Calculated properties

tetragonal CoIn₄ (#123) by r²SCAN -> elongation of the equilibrium shape 1, flatness of the equilibrium shape 1.352, mean surface energy of the equilibrium shape 0.69 J/m², formation energy of a 5 nm particle 0.185 eV per atom, sphericity of the equilibrium shape 0.94
tetragonal Mn₇ZnN₂ (#123) by r²SCAN -> elongation of the equilibrium shape 1, flatness of the equilibrium shape 1.02, mean surface energy of the equilibrium shape 1.485 J/m², formation energy of a 5 nm particle -0.210 eV per atom, sphericity of the equilibrium shape 0.90
Sc3AlN2 (P63/mmc) by r²SCAN -> elongation of the equilibrium shape 1.38, flatness of the equilibrium shape 1, share of the equilibrium shape on its main form of face 55 %, mean surface energy of the equilibrium shape 1.584 J/m², formation energy of a 5 nm particle -1.385 eV per atom, sphericity of the equilibrium shape 0.92
rhombohedral Sc₃Hf₅N₈ (#166) by r²SCAN -> elongation of the equilibrium shape 1, flatness of the equilibrium shape 1, mean surface energy of the equilibrium shape 1.601 J/m², formation energy of a 5 nm particle -1.891 eV per atom